Crystal, System, Theory, Remark, Gibbs energy of the product complex relative to the separated reactants (25 °C) [kJ/mol]
aqueous-phase attack of the HF2⁻ ion that cleaves the Si–N bond of Si(NH2)2F-NHSiH3 (a cluster representing silicon nitride), "4 further explicit waters, etchant at 1 mol/L, associative path", r²SCAN-D4/SMD//B3LYP-D4, this method missed its lab check, -65.4